gas-phase oxidative addition of SiH2Cl2 to Ir(acac)(CO)2 to give IrH(SiHCl2)(acac)(CO)2, acac: acetylacetonate by ωB97M-V//ωB97X-D3(BJ) (remark: this method missed its lab check on transition metals' reaction enthalpies) -> enthalpy of reaction at 298 K -62.1 kJ/mol, free enthalpy of reaction ΔrG at 100 °C and 1 bar -1.7 kJ/mol, free enthalpy of reaction ΔrG at 200 °C and 1 bar 15.4 kJ/mol, free enthalpy of reaction ΔrG at 300 °C and 1 bar 32.6 kJ/mol, free enthalpy of reaction ΔrG at 400 °C and 1 bar 49.7 kJ/mol
gas-phase protolysis Ru(C2H5)Cp(CO)2 + CH3OH → Ru(C2H5)(CH3O)(CO)2 + CpH by ωB97M-V//ωB97X-D3(BJ) (remark: this method missed its lab check on transition metals' reaction enthalpies) -> enthalpy of reaction at 298 K 180.4 kJ/mol, free enthalpy of reaction ΔrG at 100 °C and 1 bar 172.3 kJ/mol, free enthalpy of reaction ΔrG at 200 °C and 1 bar 170.3 kJ/mol, free enthalpy of reaction ΔrG at 300 °C and 1 bar 168.4 kJ/mol, free enthalpy of reaction ΔrG at 400 °C and 1 bar 166.5 kJ/mol
the gas-phase reaction Mo(NtBu)2(Me-amd)2 + NH3 → Mo(NtBu)2(NH2)(Me-amd) + HMe-amd, Me-amd: N,N'-dimethylacetamidinato by r2SCAN-D4//PBE0-D3(BJ) (remark: not checked against measurements) -> reaction enthalpy at 298 K 45.4 kJ/mol
gas-phase reaction Mg(NiPr2)2 → MgH(NiPr2) + iPrN=CMe2 by ωB97M-V//PBE0-D3(BJ) (remark: not checked against measurements) -> reaction enthalpy at 298 K 128.4 kJ/mol, ΔGr at 298 K and 1 bar 70 kJ/mol, ΔGr at 500 K and 1 bar 26 kJ/mol, ΔGr at 700 K and 1 bar -17 kJ/mol
gas-phase reaction Al(N(CH3)2)(C2H5)2 → AlH(N(CH3)2)(C2H5) + C2H4 by optB88-vdW//PBE0-D3(BJ) (remark: the same calculation in ωB97M-V missed its lab check) -> reaction enthalpy at 298 K 107.1 kJ/mol
gas-phase reaction InCl2(NiPr2) → InHCl2 + iPrN=CMe2 by ωB97M-V//PBE0-D3(BJ) (remark: not checked against measurements) -> reaction enthalpy at 298 K 73.9 kJ/mol, ΔGr at 298 K and 1 bar 18 kJ/mol, ΔGr at 500 K and 1 bar -22 kJ/mol, ΔGr at 700 K and 1 bar -62 kJ/mol
homogeneous gas reaction in which Ni(PF3)3 oxidatively adds H2O to afford NiH(OH)(PF3)3 by PBE0-D3(BJ)//ωB97X-D3(BJ) (remark: the same calculation in ωB97M-V missed its lab check on transition metals' reaction enthalpies; a species has a lower, rearranged form) -> enthalpy of reaction at 298 K 76.6 kJ/mol
gas-phase reaction Nb(OtBu)5 → Nb(OH)(OtBu)4 + Me2C=CH2 by r2SCAN-D4//PBE0-D3(BJ) (remark: not checked against measurements) -> reaction enthalpy at 298 K 58.1 kJ/mol
gas-phase reaction BH2(OiPr) → BH + iPrOH by r2SCAN-D4//PBE0-D3(BJ) (remark: not checked against measurements; the program warned about an electronic state) -> reaction enthalpy at 298 K 521.9 kJ/mol
the gas-phase reaction TiEt4 + HF → TiEt3F + C2H6 by ωB97M(2)//PBE0-D3(BJ) (remark: not checked against measurements) -> reaction enthalpy at 298 K -239.5 kJ/mol
gas-phase reaction SiMe2Cl2 + H2O → SiMe2Cl(OH) + HCl by PBE0-D3(BJ) -> reaction enthalpy at 298 K 1.2 kJ/mol, ΔrS(298 K, 1 bar) 8 J/(mol K)
gas-phase reaction Hf(MeCp)2(CH3)2 + cyclo[CH2SiH2CH2SiH2] → Hf(CH2SiH2CH2SiH2CH3)(MeCp)2(CH3), second reactant: a molecular model of a carbosilane ring of two Si; surface modeled: a low-k organosilicate by PW6B95-D3(BJ)//ωB97X-D3(BJ) (remark: not checked against measurements) -> enthalpy of reaction at 298 K -107.2 kJ/mol
gas-phase reaction MoCl5 + HOSiH2OSiH2OH → Mo(OSiH2OSiH2OH)Cl4 + HCl, second reactant: a molecular model of a pair of neighbouring silanols; surface modeled: silica by r2SCAN-D4//ωB97X-D3(BJ) (remark: not checked against measurements; the new group bends back onto the metal, which a surface may not allow) -> enthalpy of reaction at 298 K -61.4 kJ/mol
gas-phase reaction Mo(thd)3 + NH3 → Mo(NH2)(thd)2 + Hthd, thd: 2,2,6,6-tetramethyl-3,5-heptanedionato by r2SCAN-D4//PBE0-D3(BJ) (remark: not checked against measurements) -> reaction enthalpy at 298 K 170.7 kJ/mol
gas-phase reaction SiCl(CH3)3 + cyclo[OSiH2OSiH2] → Si(CH3)3(OSiH2OSiH2Cl), second reactant: a molecular model of a siloxane ring of two Si; surface modeled: silica by CCSD(T)//ωB97X-D3(BJ) (remark: not checked against measurements) -> enthalpy of reaction at 298 K -138.7 kJ/mol
gas-phase protolytic ligand exchange between WCl5 and HN(CH3)2 forming W(N(CH3)2)Cl4 and HCl by ωB97M-V//ωB97X-D3(BJ) (remark: this method missed its lab check on transition metals' reaction enthalpies; strong spin-orbit coupling is left out) -> enthalpy of reaction at 298 K -31.4 kJ/mol, free enthalpy of reaction ΔrG at 100 °C and 1 bar -26.2 kJ/mol, free enthalpy of reaction ΔrG at 200 °C and 1 bar -24.4 kJ/mol, free enthalpy of reaction ΔrG at 300 °C and 1 bar -22.7 kJ/mol, free enthalpy of reaction ΔrG at 400 °C and 1 bar -21.0 kJ/mol